First-principles data

RPBE gives the point defect Sb(Se) (site 2 of 2) in Mg₂MnSe₃ (C2/m, no. 12) (1 in every 18 substituted) (remark: doubtful) a total spin magnetic moment of the cell of 0.002 μ_B and a largest atomic spin magnetic moment of 4.344 μ_B. r²SCAN gives the point defect P(Te) (next to 3 Mo) in ordered W₀.₅Mo₀.₅Te₂ (P6̄m2, no. 187) (1 in every 16 substituted) (remark: doubtful: the moment doesn't fit the electron count, so bands are partly filled on this k-mesh) a total spin magnetic moment of the cell of 0.699 μ_B and a largest atomic spin magnetic moment of 0.126 μ_B. GGA-PBE gives C substituting for N (site 2 of 4) in Ge3Si3N8 (C2) (1 in 16) a total spin magnetic moment of the cell of 1 μ_B and a largest atomic spin magnetic moment of 0.721 μ_B. GGA-PBEsol predicts that a neutral Al vacancy (site 3 of 3) in InGa2Al3As2P4 (P1) (36-atom cell) (remark: doubtful) has a total spin magnetic moment of the cell of 0.181 μ_B and a largest atomic spin magnetic moment of 0.027 μ_B. GGA-PBE gives a neutral Y vacancy in Y2TeO6 (R-3) (36-atom cell) a total spin magnetic moment of the cell of 3 μ_B and a largest atomic spin magnetic moment of 0.611 μ_B. r²SCAN predicts that the point defect Cd(Ga) in InCuGa₂O₄ (P6̄m2, no. 187) (1 in every 8 substituted) (remark: doubtful) has a total spin magnetic moment of the cell of 0.005 μ_B and a largest atomic spin magnetic moment of 0.000 μ_B. r²SCAN predicts that the point defect Al(Sn) in Sr₂HfSnO₆ (C2/m, no. 12) (1 in every 4 substituted) has a total spin magnetic moment of the cell of 0.914 μ_B and a largest atomic spin magnetic moment of 0.101 μ_B. GGA-PBEsol predicts that the neutral point defect V(Ga) (site 2 of 2) in ordered Ga₀.₇₅Al₀.₂₅P (Pmm2, no. 25) (supercell of 32 atoms) (remark: doubtful: the moment doesn't fit the electron count, so bands are partly filled on this k-mesh) has a total spin magnetic moment of the cell of 1.885 μ_B and a largest atomic spin magnetic moment of 0.153 μ_B. rev-vdW-DF2 predicts that the point defect Cu(Sn) (3-fold site) in SnZnSeTe (P3m1, no. 156) (1 in every 8 substituted) (remark: doubtful: the moment doesn't fit the electron count, so bands are partly filled on this k-mesh) has a total spin magnetic moment of the cell of 0.553 μ_B and a largest atomic spin magnetic moment of 0.108 μ_B. HSEsol predicts that the point defect Sn(Ga) in ordered AgIn₀.₅Ga₀.₅Te₂ (I4̄, no. 82) (1 in every 4 substituted) (remark: doubtful) has a total spin magnetic moment of the cell of 1 μ_B. DFT-LDA predicts that Bi substituting for Ge in BeGeS3 (R3m) (1 in 7) (remark: doubtful) has a total spin magnetic moment of the cell of 0.002 μ_B and a largest atomic spin magnetic moment of 0.000 μ_B. GGA-PBE predicts that the neutral point defect Bᵢ in B₂O₃-I (supercell of 45 atoms) has a total spin magnetic moment of the cell of 1 μ_B and a largest atomic spin magnetic moment of 0.105 μ_B. DFT-LDA predicts that the neutral point defect As(In) in ordered In₀.₂₅Ga₀.₇₅As (R3m, no. 160) (supercell of 32 atoms) has a total spin magnetic moment of the cell of 0.001 μ_B and a largest atomic spin magnetic moment of 0.000 μ_B. GGA-PBE predicts that the neutral point defect V(As) (site 1 of 4) in Ga₃PAs₂ (P3m1, no. 156) (supercell of 36 atoms) (remark: doubtful) has a total spin magnetic moment of the cell of 0.500 μ_B and a largest atomic spin magnetic moment of 0.056 μ_B. r2SCAN+D3(BJ) predicts that the point defect As(Se) (site 2 of 3) in ordered GaTe₀.₂₅Se₀.₇₅ (P3m1, no. 156) (As doping level: 16.7%) (remark: doubtful) has a total spin magnetic moment of the cell of 0.108 μ_B and a largest atomic spin magnetic moment of 0.041 μ_B. r²SCAN predicts that a neutral Be vacancy (site 3 of 3) in Cd3Be3S5Se (P3m1) (36-atom cell) (remark: doubtful: the moment doesn't fit the electron count, so bands are partly filled on this k-mesh) has a total spin magnetic moment of the cell of 1.753 μ_B and a largest atomic spin magnetic moment of 0.367 μ_B. RPBE predicts that the point defect Ni(Ga) (site 3 of 3) in InGa₅N₆ (R3, no. 146) (1 in every 10 substituted) has a total spin magnetic moment of the cell of 3 μ_B and a largest atomic spin magnetic moment of 1.706 μ_B. r²SCAN predicts that As substituting for S (site 1 of 2) in WSeS (P-6m2) (1 in 12) (remark: doubtful) has a total spin magnetic moment of the cell of 0.010 μ_B and a largest atomic spin magnetic moment of 0.002 μ_B. RPBE predicts that a neutral N vacancy in nitratine (NaNO3) (R-3c) (30-atom cell) has a total spin magnetic moment of the cell of 1 μ_B and a largest atomic spin magnetic moment of 0.369 μ_B. PBE+D3 gives the neutral point defect V(In) (site 2 of 5) in In₅GaN₆ (P3m1, no. 156) (supercell of 36 atoms) a total spin magnetic moment of the cell of 3.062 μ_B and a largest atomic spin magnetic moment of 0.822 μ_B. HSE predicts that the point defect As(Se) in Li₃LaCSe (Cm, no. 8) (1 in every 4 substituted) (remark: doubtful) has a total spin magnetic moment of the cell of 0.251 μ_B and a largest atomic spin magnetic moment of 0.077 μ_B. WC gives Al substituting for Ge in a sheet of SnGeSSe3 (25% Al) (remark: doubtful) a total spin magnetic moment of the cell of 0.004 μ_B and a largest atomic spin magnetic moment of 0.001 μ_B. r²SCAN predicts that the point defect Cd(Mn) in MnS (R3̄m, no. 166) (1 in every 14 substituted) has a total spin magnetic moment of the cell of 5 μ_B and a largest atomic spin magnetic moment of 4.348 μ_B. r²SCAN gives the point defect P(O) (next to 3 Cd and 1 Zn) in CdZn₂O₃ (P6₃mc, no. 186) (1 in every 18 substituted) a total spin magnetic moment of the cell of 1.094 μ_B and a largest atomic spin magnetic moment of 0.327 μ_B. PW91 gives the point defect Ta(W) (site 1 of 2) in ordered W₀.₅Mo₀.₅S₁.₅Se₀.₅ (P3m1, no. 156) (1 in every 6 substituted) (remark: doubtful) a total spin magnetic moment of the cell of 0.185 μ_B and a largest atomic spin magnetic moment of 0.031 μ_B. GGA-PBEsol gives the point defect Co(Ag) in zincblende AgI (1 in every 16 substituted) (remark: doubtful: the moment doesn't fit the electron count, so bands are partly filled on this k-mesh) a total spin magnetic moment of the cell of 2.25 μ_B and a largest atomic spin magnetic moment of 1.860 μ_B. r2SCAN+rVV10 predicts that Ga substituting for Mn in rutile MnF2 (P42/mnm) (1 in 8) has a total spin magnetic moment of the cell of 4 μ_B and a largest atomic spin magnetic moment of 4.220 μ_B. GGA-PBEsol gives the neutral point defect V(Na) (site 7 of 7) in Na₇Al₃O₈ (P1̄, no. 2) (supercell of 36 atoms) a total spin magnetic moment of the cell of 1 μ_B and a largest atomic spin magnetic moment of 0.132 μ_B. DFT-LDA gives La substituting for Ba (next to 3 S and 3 Se) in Ba3S2Se (P-6m2) (16.7% La) (remark: doubtful) a total spin magnetic moment of the cell of 0.000 μ_B and a largest atomic spin magnetic moment of 0.000 μ_B. r²SCAN predicts that the point defect In(Si) in MnSiN₂ (Pna2₁, no. 33) (1 in every 8 substituted) (remark: doubtful) has a total spin magnetic moment of the cell of 0.286 μ_B and a largest atomic spin magnetic moment of 3.785 μ_B. GGA-PBE predicts that the point defect Ga(Sn) (4-fold site) in SnSi₂CGe₂ (P3m1, no. 156) (Ga doping level: 16.7%) (remark: doubtful) has a total spin magnetic moment of the cell of 0.450 μ_B and a largest atomic spin magnetic moment of 0.044 μ_B. HSE predicts that Bi substituting for Se (site 3 of 5) in a sheet of Sn3SSe5 (1 in 15) (remark: doubtful) has a total spin magnetic moment of the cell of 1 μ_B.